Computed values

With DFT-PBEsol, we obtain for CuPb2As3 (Cc) (+3% biaxial strain in the (010) plane) a lowest ω_opt(Γ) (< 0 if imaginary) of 35.90 cm-1.

Calculations on PtZr2S3Se3 (P3m1) with DFT (LDA) yield a V/N of 20.9 Å3/atom.

Calculations on Li2GeSe3 (Imm2) (+2% biaxial strain in the (001) plane) with DFT-HSE06 yield a calculated band gap of 1.53 eV.

With HLE17, we obtain for K5H4I (Immm) a calculated direct band gap of 4.881 eV.

Calculations on Cu2VTeS3 (Cm) (+1.5% biaxial strain in the (001) plane) with HSE06+D3(BJ) yield a D(E) averaged from about 0.2 eV below to about 0.2 eV above EF of 0.339 states/eV per atom, a total energy per atom referenced to zero strain of 2.688 meV per atom and a direction-averaged in-plane stress σip (positive for tension) of 1.384 GPa.

With DFT-HSE06, we obtain for MoNiAl (P-6m2) (remark: doubtful) a net magnetic moment μ of 0.51 μB per atom.

With DFT-r2SCAN, we obtain for LaNiAl3 (I-4m2) a lowest ω_opt(Γ) (< 0 if imaginary) of 53.57 cm-1.

Calculations on MgScZnGa (Pmmm) with SCAN+rVV10 yield a D(E) averaged from about 0.2 eV below to about 0.2 eV above EF of 0.341 states/eV per atom and an average Fermi velocity of 7.094 10⁵ m/s.

With DFT-PBEsol, we obtain for MgBe2Zn2Te5 (R3m) (remark: doubtful) a c-axis lattice thermal conductivity at room temperature of 5.527 W/(m·K).

Calculations on NiAlGe (F-43m) (at 16 GPa) with DFT-r2SCAN yield a lowest ω_opt(Γ) (< 0 if imaginary) of 256.9 cm-1.

With DFT-HSE06, we obtain for Fe6GaGe (P4/mmm) (remark: doubtful: it relaxed to a cell whose proportions differ from the given one's by over 8%) a D(E) averaged from about 0.2 eV below to about 0.2 eV above EF of 0.459 states/eV per atom, a spin polarization near the Fermi level of -50.01 % and a max. atomic spin moment ms of 3.162 Bohr magnetons.

With mBJ, we obtain for Mg6ZnO7 (I4/mmm) an electron band mass of 0.53 m0.

Calculations on HfZr2S6 (C2/m) with mBEEF yield an orientationally averaged effective hole mass (harmonic average) of 0.865 m0.

With DFT-HSE06, we obtain for AgCuF6 (R-3) a V/N of 12.9 Å3/atom.

With B3PW91, we obtain for ordered Ge2.5Si0.5N4 (R-3m) a calculated band gap of 3.85 eV.

Calculations on W2Mo2Ru3Pt (Cmm2) with OFR2 (remark: doubtful: it includes the strain energy of another functional's geometry) yield a ΔEf of -0.05 eV/atom.